r2SCAN gives an O atom (bonded to 2 In and 2 Zn; 3.07 Å from the defect) at an O vacancy with one H 3.7 Å away (charge +1; as H on metal; the missing O was bonded to 3 In and 2 Zn; the metals nearest to the vacant site are Zn at 2.2 Å, In at 2.2 Å, In at 2.3 Å, In at 2.5 Å and Zn at 2.5 Å) in amorphous InGaZnO_x (In/Ga/Zn molar ratio 2/1/3) (remark: not checked against measurements; a learned potential made the glass; without the cell's charged background, about 0.2 eV higher per unit of positive charge; with the core hole its sign may differ) an initial-state O 1s core-level binding energy shift relative to the O average in the defect-free film of 0.35 eV and a change in the atom's initial-state O 1s binding energy on introducing the defect of 0.19 eV.
r2SCAN predicts that an O atom (bonded to 4 In; 2.55 Å from the defect) at interstitial H (charge -1; as a hydroxyl; nearest metals In at 2.4 Å, Ga at 2.5 Å, In at 2.5 Å, In at 2.6 Å and Zn at 2.7 Å) in amorphous InGaZnO_x (In/Ga/Zn molar ratio 4/1/1) (remark: not checked against measurements; a learned potential made the glass; it may ionize in a larger cell; metals trap two of the electrons, and in HSE06 such forms are almost never as stable as charge +1; includes a lasting rearrangement of the glass; without the cell's charged background, about 0.2 eV higher per unit of positive charge; with the core hole its sign may differ) has an initial-state O 1s core-level binding energy shift relative to the O average in the defect-free film of 0.21 eV and a change in the atom's initial-state O 1s binding energy on introducing the defect of 0.16 eV.